First-principles data

The V_S-N_S complex in 2H-MoS₂ (2H polytype, at the measured lattice, charge +1, C3v symmetry) was studied in DFT-r2SCAN (remark: the structure may be metastable in r2SCAN), where its mean distance from N to 3 Mo neighbours (for the defect's N) equals 1.930 Å and its net spin moment equals 0 μB.